Computed values

With RPBE on rescaled r2SCAN geometries, we obtain for He at a vacancy trap on the Si sublattice of RuSi (ruthenium monosilicide) in Pm-3m (He with 8 Ru and 6 Si neighbors) (remark: not checked against measurements) an Eb of interstitial He to the vacancy (no ZPE, Eb > 0 for attraction) of 4.36 eV and a zero-point-corrected vacancy binding energy E_bind of interstitial He (ZPE from r2SCAN, positive when binding is favorable) of 4.40 eV.

With PBEsol on rescaled r2SCAN geometries, we obtain for He trapped at a vacancy of Al in ScAl in Pm-3m (He next to 8 Sc and 6 Al) (remark: not checked against measurements) an Eb of interstitial He to the vacancy (no ZPE, Eb > 0 for attraction) of 1.29 eV and a zero-point-corrected vacancy binding energy E_bind of interstitial He (ZPE from r2SCAN, positive when binding is favorable) of 1.34 eV.

Calculations on He at a vacancy trap on the Al sublattice of TiAlN2 in I41/amd (6 N and 4 Al around He, one Ti relocated from its own site to the Al sublattice) with PBEsol on rescaled r2SCAN geometries (remark: not checked against measurements; the lone vacancy reconstructs, with one Ti atom moved from its own site to a site of Al) yield an Eb of interstitial He to the vacancy (no ZPE, Eb > 0 for attraction) of 3.90 eV and a zero-point-corrected vacancy binding energy E_bind of interstitial He (ZPE from r2SCAN, positive when binding is favorable) of 3.96 eV.